DFT results

According to vdW-DF3-opt2, orthorhombic GaAl2PAs2(100) surface [Immm] (3.6 Å film) has an electron affinity of 4.8 eV.